First-principles data

1. TaCu3Te3Se [R3m, #160]: DFT (r2SCAN) net magnetic moment μ 0.00 Bohr magnetons per atom
2. Sc2AsTe [P63/mmc, #194]: r²SCAN+rVV10 net magnetic moment μ 0.00 Bohr magnetons per atom
3. Sm2Hg2W3O16Se [P1, #1]: r²SCAN+rVV10 (remark: 4f moments left out) net magnetic moment μ 0.00 Bohr magnetons per atom
4. Fe2Li2KRb3F12 [Pn-3m, #224]: DFT (r2SCAN) (remark: the magnetic order is undecided) net magnetic moment μ 0.00 Bohr magnetons per atom
5. ZnCo7B4 [Cmmm, #65]: DFT (r2SCAN) net magnetic moment μ 0.00 Bohr magnetons per atom
6. NiLaSrH5 [P21/c, #14]: DFT (r2SCAN) net magnetic moment μ 0.00 Bohr magnetons per atom
7. Rb3Bi4O12 [Im-3m]: DFT (r2SCAN) (remark: the magnetic order is undecided) net magnetic moment μ 0.08 Bohr magnetons per atom
8. Ra4Ba2Hf5TiO18 [P-3m1]: DFT (r2SCAN) net magnetic moment μ 0.00 Bohr magnetons per atom
9. BiSb3O6 [P21, #4]: r²SCAN+rVV10 net magnetic moment μ 0.00 Bohr magnetons per atom
10. ReMgC2 [P63/mmc, #194]: DFT (r2SCAN) net magnetic moment μ 0.00 Bohr magnetons per atom
11. Y3Sb2Te [Immm, #71]: r²SCAN+rVV10 net magnetic moment μ 0.00 Bohr magnetons per atom
12. PtPdP4 [P21/c, #14]: r²SCAN+rVV10 net magnetic moment μ 0.00 Bohr magnetons per atom
13. ottemannite Sn2S3: r²SCAN+rVV10 net magnetic moment μ 0.00 Bohr magnetons per atom
14. AlGaO3 [Pnma, #62]: DFT (r2SCAN) net magnetic moment μ 0.00 Bohr magnetons per atom
15. CsBa2Pd2Si15 [I-4m2]: DFT (r2SCAN) net magnetic moment μ 0.00 Bohr magnetons per atom
16. ScCoTe [F-43m, #216]: r²SCAN+rVV10 net magnetic moment μ 0.00 Bohr magnetons per atom
17. SnZn3Li2N4 [I-42m, #121]: hybrid DFT (HSE06) net magnetic moment μ 0.00 Bohr magnetons per atom
18. AlN [P42/mnm, #136]: hybrid DFT (HSE06) net magnetic moment μ 0.00 Bohr magnetons per atom
19. Ti2HfO6 [I41/amd, #141]: r²SCAN+rVV10 net magnetic moment μ 0.00 Bohr magnetons per atom
20. VO2 [P21/c]: SCAN net magnetic moment μ 0.33 Bohr magnetons per atom
21. MnGeO4 [Pmc21, #26]: r²SCAN+U (remark: the magnetic order is undecided) net magnetic moment μ 0.50 Bohr magnetons per atom
22. Al3Co2Mn [P-3m1, #164]: DFT (r2SCAN) net magnetic moment μ 0.77 Bohr magnetons per atom
23. CaSrNaGeN3 [C2/m, #12]: DFT (r2SCAN) net magnetic moment μ 0.00 Bohr magnetons per atom
24. Al2Zn [Cmcm, #63]: optB86b-vdW net magnetic moment μ 0.00 Bohr magnetons per atom
25. ZnBaOS [Cmcm, #63]: r²SCANh net magnetic moment μ 0.00 Bohr magnetons per atom
26. Al2Be2CSeS2 [P-4m2, #115]: DFT (r2SCAN) net magnetic moment μ 0.00 Bohr magnetons per atom
27. Sn2Cu2YCa [P3m1, #156]: DFT (r2SCAN) net magnetic moment μ 0.00 Bohr magnetons per atom
28. dry ice (CO2): rev-vdW-DF2 net magnetic moment μ 0.00 Bohr magnetons per atom
29. Al3Ga2YLa2O12 [I41/acd, #142]: DFT (r2SCAN) net magnetic moment μ 0.00 Bohr magnetons per atom
30. Na2V3O7 [P-3]: r²SCAN+U (remark: the magnetic order is undecided) net magnetic moment μ 0.25 Bohr magnetons per atom
31. NOBF4 [Pnma, #62]: r²SCAN+rVV10 net magnetic moment μ 0.00 Bohr magnetons per atom
32. SnTiPbSrS6 [P21/m, #11]: DFT (r2SCAN) net magnetic moment μ 0.00 Bohr magnetons per atom